{"formula": "amorphous InGaZnO4 generated with a cooling rate of 270 K/ps", "case": "O atom (bonded to 2 Ga and 2 Zn at 1.90 to 2.26 Å), pristine structure from quench run 3", "xc": "r2SCAN with semicore states", "remark": "such values missed their lab check; a learned potential made the glass", "¹⁷O quadrupolar coupling constant C_Q [MHz]": 4.40}
{"formula": "the reaction RuF* → Ru* + F* on Ru(0001) precovered with 5.9 I per nm²", "case": "1.02 nm² cell", "xc": "rev-vdW-DF2", "remark": "this method missed its lab check on clean surfaces' barriers; the barrier may be too high, as the path starts above the reactants' lowest state", "activation energy (E_a) relative to the adsorbed reactant state [eV]": 0.55, "transition-state energy relative to the separately adsorbed products [eV]": 0.55, "change in transition-state energy from the clean surface, with both energies relative to the gas [eV]": 0.26}